First-principles data

cubic Tl2SnCl6 (Fm-3m) was studied in DFT-r2SCAN, where its energy of formation equals -1.24 eV per atom.
Within DFT-r2SCAN, tetragonal CaRuSi3 (I4mm) is found to have an energy of formation of -0.49 eV per atom.
Within r2SCAN+U, Cs3NiO3 (P21/c) is found to have a bulk modulus of 27 GPa.
hexagonal LaNb3O6 (P6_322) was studied in DFT-r2SCAN, where its density equals 6.25 g/cm³, its energy above competing phases equals -45 meV/atom and its cohesive energy equals 7.01 eV/atom.
Within an optimally tuned hybrid with spin-orbit coupling, AgNbO3 (C2/m) is found to have a theoretical band gap of 4.20 eV. When AgNbO3 (perovskite) is measured, the band gap is 2.7 eV (approximate value).
The (010) surface of HgIn6Te4 (P-1) was studied in r2SCAN+rVV10, where its surface energy equals 0.39 J/m².
Within DFT-r2SCAN, orthorhombic PbNb2O6 (Pbcn) is found to have a shear modulus of 46 GPa and a Young's modulus of 120 GPa. Experimentally, PbNb2O6 (phase not stated) has a Young's modulus of 29 GPa (ceramic, poled).
Within DFT-r2SCAN, the (110) surface of Ta2MoO6 (P42/mnm) is found to have a surface energy of 1.35 J/m².
Cd2AsI (Pmc21) was studied in HSE06+D3, where its energy of formation equals -0.28 eV per atom.
Within G0W0 with the Wannier-Mott model (from r2SCAN), monoclinic BaYZrN3 (C2/c) (remark: with the binding by the Wannier-Mott model) is found to have a theoretical optical gap by G0W0 and the Bethe-Salpeter equation of 2.37 eV and an energy of the lowest direct exciton by G0W0 and the Bethe-Salpeter equation of 2.42 eV.
Within DFT-r2SCAN, orthorhombic Nb3Mo2Tc3 (Pmmm) is found to have a phonon-limited resistivity at 300 K along the best direction in r2SCAN of 5.73 μΩ cm, a ratio of the highest to the lowest resistivity by direction in r2SCAN of 1.19, a phonon-limited resistivity at 77 K by Ziman's formula of 0.67 μΩ cm, a rise of the phonon-limited resistivity with temperature at 300 K in r2SCAN of 0.380 % per K, a Drude lifetime of the electrons at 300 K in r2SCAN of 24.2 fs and a plasma energy in r2SCAN of 5.78 eV.
the monoclinic Li3Pb2Lu3Te8 (210) surface (P2/m) was studied in r2SCAN+rVV10, where its surface energy equals 0.43 J/m².
the orthorhombic LiNiPO4 (120) surface (Pnma) was studied in r2SCAN+U, where its surface energy equals 1.02 J/m².
hexagonal LiCu2Sn (P6_3/mmc) was studied in r2SCAN, from the Fermi surface, where its mean plasma frequency equals 6.14 eV.
Within DFT-r2SCAN, Hf3ZrTa8Sb3As (Pmm2) is found to have a net moment of 0.00 μB per atom.
cubic Sc3AlH (Pm-3m) was studied in DFT-r2SCAN, where its net moment equals 0.49 μB per atom.
Within DFT-r2SCAN, cubic Cs2CdGeI6 (Fm-3m) is found to have a net moment of 0.00 μB per atom.
tetragonal MgCd2Sb2 (I4_1/acd) was studied in r2SCAN+rVV10, where its shear modulus equals 18 GPa and its Young's modulus equals 46 GPa.
Within DFT-r2SCAN, cubic Zn8TeSe7 (F-43m) is found to have a shear modulus of 29 GPa and a Young's modulus of 76 GPa.
tetragonal Mg3BeSe4 (I-42m) was studied in r2SCAN+rVV10, where its shear modulus equals 23 GPa and its Young's modulus equals 60 GPa.
trigonal Sr3La3Bi2Se4 (P-3m1) was studied in rev-vdW-DF2, where its energy of formation equals -1.75 eV per atom.
orthorhombic Sc3TaB6 (Amm2) was studied in DFT-r2SCAN, where its bulk modulus equals 199 GPa.
Within DFT-r2SCAN, rhombohedral Li4Ga2Al (R-3m) is found to have a volume of 15.2 Å³ per atom.
rhombohedral Cu3NbTeSe3 (R3m) (temperature: 300) was studied in Boltzmann equation in PET-MAD, on a structure that the potential relaxed and DFT didn't, where its share of the lattice thermal conductivity that is tunnelling between modes at 300 K by the Boltzmann equation in a learned potential equals 6.45 %, its share of the heat-carrying phonons' scattering that is by four-phonon collisions at 300 K by the Boltzmann equation in a learned potential equals 25.3 %, its free path beyond which half of the heat is carried at 300 K by the Boltzmann equation in a learned potential equals 59.2 nm, its lattice thermal conductivity along a at 300 K by the Boltzmann equation in a learned potential equals 1.84 W/(m K), its lattice thermal conductivity along b at 300 K by the Boltzmann equation in a learned potential equals 1.84 W/(m K) and its lattice thermal conductivity along c at 300 K by the Boltzmann equation in a learned potential equals 1.90 W/(m K).